DFT results

- B₄NbU (space group P6/mmm, No. 191): r2SCAN interband part of Im ε(ω) at a photon energy of 3 eV 18, interband part of Im ε(ω) at a photon energy of 5 eV 11
- In₂Sc₅ (space group R-3m, No. 166): r2SCAN interband part of Im ε(ω) at a photon energy of 3 eV 11, interband part of Im ε(ω) at a photon energy of 5 eV 7.5
- HfRu₂Sc₂ (space group Cmmm, No. 65): r2SCAN interband part of Im ε(ω) at a photon energy of 0.5 eV 21, interband part of Im ε(ω) at a photon energy of 0.75 eV 14, interband part of Im ε(ω) at a photon energy of 1 eV 16, interband part of Im ε(ω) at a photon energy of 1.25 eV 20, interband part of Im ε(ω) at a photon energy of 1.5 eV 22, interband part of Im ε(ω) at a photon energy of 2 eV 22
- RhIrPd (space group P-3m1): r2SCAN interband part of Im ε(ω) at a photon energy of 3 eV 13, interband part of Im ε(ω) at a photon energy of 5 eV 4.5
- As₂BiPd₄ (space group P4₂/mnm, No. 136): r2SCAN interband part of Im ε(ω) at a photon energy of 0.5 eV 79, interband part of Im ε(ω) at a photon energy of 0.75 eV 57, interband part of Im ε(ω) at a photon energy of 1 eV 45, interband part of Im ε(ω) at a photon energy of 1.25 eV 47, interband part of Im ε(ω) at a photon energy of 1.5 eV 35, interband part of Im ε(ω) at a photon energy of 2 eV 22
- Sc6Si5 (space group Ibam): r2SCAN interband part of Im ε(ω) at a photon energy of 3 eV 11, interband part of Im ε(ω) at a photon energy of 5 eV 9.5
- Rh₃Ti₄V (space group I4/mmm, No. 139): r2SCAN interband part of Im ε(ω) at a photon energy of 0.5 eV 92, interband part of Im ε(ω) at a photon energy of 0.75 eV 64, interband part of Im ε(ω) at a photon energy of 1 eV 52, interband part of Im ε(ω) at a photon energy of 1.25 eV 49, interband part of Im ε(ω) at a photon energy of 1.5 eV 48, interband part of Im ε(ω) at a photon energy of 2 eV 34
- Hf₂MgPd₉ (space group P4/mmm, No. 123): r2SCAN interband part of Im ε(ω) at a photon energy of 3 eV 17, interband part of Im ε(ω) at a photon energy of 5 eV 7.4
- HgO₄Tl₈ (space group C2/m, No. 12): r²SCAN+rVV10 interband part of Im ε(ω) at a photon energy of 0.5 eV 0.06, interband part of Im ε(ω) at a photon energy of 0.75 eV 2.7, interband part of Im ε(ω) at a photon energy of 1 eV 5.3, interband part of Im ε(ω) at a photon energy of 1.25 eV 6.9, interband part of Im ε(ω) at a photon energy of 1.5 eV 7.6, interband part of Im ε(ω) at a photon energy of 2 eV 7.8
- Al₂Cu₂MgPd₂Zr (space group P-4m2, No. 115): r2SCAN interband part of Im ε(ω) at a photon energy of 3 eV 13, interband part of Im ε(ω) at a photon energy of 5 eV 8.2
- Ga₃In₃Sn₈ (space group Immm, No. 71): r2SCAN interband part of Im ε(ω) at a photon energy of 0.5 eV 200, interband part of Im ε(ω) at a photon energy of 0.75 eV 129, interband part of Im ε(ω) at a photon energy of 1 eV 89, interband part of Im ε(ω) at a photon energy of 1.25 eV 63, interband part of Im ε(ω) at a photon energy of 1.5 eV 45, interband part of Im ε(ω) at a photon energy of 2 eV 25
- NaCl-type BiDy: r²SCAN+rVV10 interband part of Im ε(ω) at a photon energy of 3 eV 13, interband part of Im ε(ω) at a photon energy of 5 eV 9.5
- NSc₄Si₂ (space group I4/mmm, No. 139): r2SCAN interband part of Im ε(ω) at a photon energy of 3 eV 11, interband part of Im ε(ω) at a photon energy of 5 eV 7.4
- Pt4Cu3Ga (space group I4/mmm): r2SCAN interband part of Im ε(ω) at a photon energy of 0.5 eV 81, interband part of Im ε(ω) at a photon energy of 0.75 eV 42, interband part of Im ε(ω) at a photon energy of 1 eV 30, interband part of Im ε(ω) at a photon energy of 1.25 eV 22, interband part of Im ε(ω) at a photon energy of 1.5 eV 17, interband part of Im ε(ω) at a photon energy of 2 eV 18
- CaGaIrZn (space group Cmc2₁, No. 36): r2SCAN interband part of Im ε(ω) at a photon energy of 3 eV 9.6, interband part of Im ε(ω) at a photon energy of 5 eV 4.0
- Cu₅In₂Zn (space group P4/mmm, No. 123): r2SCAN interband part of Im ε(ω) at a photon energy of 0.5 eV 20, interband part of Im ε(ω) at a photon energy of 0.75 eV 3.9, interband part of Im ε(ω) at a photon energy of 1 eV 1.6, interband part of Im ε(ω) at a photon energy of 1.25 eV 0.98, interband part of Im ε(ω) at a photon energy of 1.5 eV 1.1, interband part of Im ε(ω) at a photon energy of 2 eV 13
- Hf2ZrTi3N6 (space group C2/m): r2SCAN interband part of Im ε(ω) at a photon energy of 0.5 eV 87, interband part of Im ε(ω) at a photon energy of 0.75 eV 22, interband part of Im ε(ω) at a photon energy of 1 eV 9.3, interband part of Im ε(ω) at a photon energy of 1.25 eV 5.8, interband part of Im ε(ω) at a photon energy of 1.5 eV 4.6, interband part of Im ε(ω) at a photon energy of 2 eV 2.7
- Au₃Mg₂Pd₂ (space group C2/m, No. 12): r2SCAN interband part of Im ε(ω) at a photon energy of 0.5 eV 70, interband part of Im ε(ω) at a photon energy of 0.75 eV 37, interband part of Im ε(ω) at a photon energy of 1 eV 25, interband part of Im ε(ω) at a photon energy of 1.25 eV 16, interband part of Im ε(ω) at a photon energy of 1.5 eV 12, interband part of Im ε(ω) at a photon energy of 2 eV 12
- BGa₂Mg₃Rh₃ (space group P-62m, No. 189): r2SCAN interband part of Im ε(ω) at a photon energy of 0.5 eV 61, interband part of Im ε(ω) at a photon energy of 0.75 eV 60, interband part of Im ε(ω) at a photon energy of 1 eV 33, interband part of Im ε(ω) at a photon energy of 1.25 eV 31, interband part of Im ε(ω) at a photon energy of 1.5 eV 27, interband part of Im ε(ω) at a photon energy of 2 eV 20
- As₃Ca₂La₄N₂ (space group I4/mmm, No. 139): r²SCAN+rVV10 interband part of Im ε(ω) at a photon energy of 0.5 eV 3.0, interband part of Im ε(ω) at a photon energy of 0.75 eV 0.82, interband part of Im ε(ω) at a photon energy of 1 eV 0.24, interband part of Im ε(ω) at a photon energy of 1.25 eV 0.24, interband part of Im ε(ω) at a photon energy of 1.5 eV 2.7, interband part of Im ε(ω) at a photon energy of 2 eV 5.2
- Tm2Ni2Al (space group Immm): r2SCAN interband part of Im ε(ω) at a photon energy of 0.5 eV 70, interband part of Im ε(ω) at a photon energy of 0.75 eV 45, interband part of Im ε(ω) at a photon energy of 1 eV 33, interband part of Im ε(ω) at a photon energy of 1.25 eV 26, interband part of Im ε(ω) at a photon energy of 1.5 eV 21, interband part of Im ε(ω) at a photon energy of 2 eV 18
- AuSb3S (space group P21/m): r²SCAN+rVV10 interband part of Im ε(ω) at a photon energy of 3 eV 14, interband part of Im ε(ω) at a photon energy of 5 eV 5.1
- AgBa₂Se₃ (space group Cmcm, No. 63): r²SCAN+rVV10 interband part of Im ε(ω) at a photon energy of 0.5 eV 23, interband part of Im ε(ω) at a photon energy of 0.75 eV 16, interband part of Im ε(ω) at a photon energy of 1 eV 8.0, interband part of Im ε(ω) at a photon energy of 1.25 eV 1.6, interband part of Im ε(ω) at a photon energy of 1.5 eV 1.2, interband part of Im ε(ω) at a photon energy of 2 eV 0.57
- PdTe (space group R3m, No. 160): r2SCAN interband part of Im ε(ω) at a photon energy of 3 eV 6.7, interband part of Im ε(ω) at a photon energy of 5 eV 6.8
- BaPt₂Sn (space group Pmmn, No. 59): r2SCAN interband part of Im ε(ω) at a photon energy of 0.5 eV 36, interband part of Im ε(ω) at a photon energy of 0.75 eV 41, interband part of Im ε(ω) at a photon energy of 1 eV 37, interband part of Im ε(ω) at a photon energy of 1.25 eV 22, interband part of Im ε(ω) at a photon energy of 1.5 eV 15, interband part of Im ε(ω) at a photon energy of 2 eV 12
- Mn2FePd5 (space group I4/mmm): r2SCAN interband part of Im ε(ω) at a photon energy of 3 eV 17, interband part of Im ε(ω) at a photon energy of 5 eV 5.7
- PtSi₂Sr (space group Cmcm, No. 63): r2SCAN interband part of Im ε(ω) at a photon energy of 3 eV 10, interband part of Im ε(ω) at a photon energy of 5 eV 6.3
- Ir₂LaScTa (space group I-4m2, No. 119): r2SCAN interband part of Im ε(ω) at a photon energy of 3 eV 14, interband part of Im ε(ω) at a photon energy of 5 eV 13
- Ag₄Au₃Ga₂ (space group C2/m, No. 12): r2SCAN interband part of Im ε(ω) at a photon energy of 0.5 eV 74, interband part of Im ε(ω) at a photon energy of 0.75 eV 64, interband part of Im ε(ω) at a photon energy of 1 eV 56, interband part of Im ε(ω) at a photon energy of 1.25 eV 32, interband part of Im ε(ω) at a photon energy of 1.5 eV 21, interband part of Im ε(ω) at a photon energy of 2 eV 12
- HfNiAs (space group Pnma): r2SCAN interband part of Im ε(ω) at a photon energy of 3 eV 14, interband part of Im ε(ω) at a photon energy of 5 eV 10
- AgAu₂Zn (space group Imm2, No. 44): r2SCAN interband part of Im ε(ω) at a photon energy of 3 eV 6.8, interband part of Im ε(ω) at a photon energy of 5 eV 4.2
- Ir₂NiW (space group I4/mmm, No. 139): r2SCAN interband part of Im ε(ω) at a photon energy of 0.5 eV 91, interband part of Im ε(ω) at a photon energy of 0.75 eV 59, interband part of Im ε(ω) at a photon energy of 1 eV 38, interband part of Im ε(ω) at a photon energy of 1.25 eV 33, interband part of Im ε(ω) at a photon energy of 1.5 eV 26, interband part of Im ε(ω) at a photon energy of 2 eV 28